According to r²SCAN, Sr₆YSc(BO₃)₆(101̄1) in R3̄ (top layer a half layer of ScO₂, then O, from the bulk band edges) has an electron affinity of 1.65 eV. According to r²SCAN+rVV10 with HSE06 band edges, a missing Sb atom in ordered Sb₂Se₁.₅S₁.₅ in Pmc2₁ (2b position, fractional coordinates 0.5, 0.42, 0.94, optimal growth conditions for forming the defect) (remark: further charges may be stable) has a ΔH_f (E_F = E_VBM + E_g/2) of 0.61 eV. At the r²SCAN+rVV10 level, ordered Mg₀.₂₅Hg₀.₅Cd₀.₂₅Te(102) in I4̄2m (top layer MgHg₂CdTe₄, then MgHg₂CdTe₄) shows an E_surf of 0.33 J/m^2. According to r²SCAN, Cu₃GaAl₂Se₆(001) in C2 (top layer CuGaSe₂, then CuAlSe₂ and CuGaSe₂, from the bulk band edges) has an electron affinity of 4.04 eV.